Computed values

TASK predicts that a C dangling bond (backed by three C, a C on a Si site of the top layer) with added S near the interface of SiO2 on the polar faces of 4H-SiC (model 4) (1.1 Å into the 4H-SiC from its (0001) silicon-face interface with SiO2 (interface 1)) (remark: one site in one model; a lower structure may be missing; its depth differs with its charge; the same calculation in HSE06 missed its lab check) has a transition level above valence band of 4H-SiC (0/-1) of 1.69 eV.